aluminium nitride, missing nitrogen atom neighboring substitutional yttrium on the aluminum site (VN–YAl), charge -1, spin 1, about Cs symmetry, nucleus: Al with 4 N at 1.86 to 1.90 Å, 5.32 Å from the atom with the most spin, mean of 2 alike by DD-PBE0 on HSE06 geometries (remark: the ground state is unsure; the isotropic part lacks core polarization) -> ²⁷Al isotropic hyperfine coupling constant 15.4 MHz, ²⁷Al dipolar hyperfine coupling b (A∥ = a_iso + 2b) 1.02 MHz
α-Al2O3 (R-3c), C on O's site next to C on O's site, charge 0, spin 1, about C1 symmetry, nucleus: Al with 5 O at 1.87 to 2.02 Å and 1 C at 1.97 Å, 2.78 Å from the atom with the most spin by DD-PBE0 on HSE06 geometries (remark: the isotropic part lacks core polarization) -> ²⁷Al isotropic hyperfine coupling constant 90.1 MHz, ²⁷Al dipolar hyperfine coupling b (A∥ = a_iso + 2b) 5.72 MHz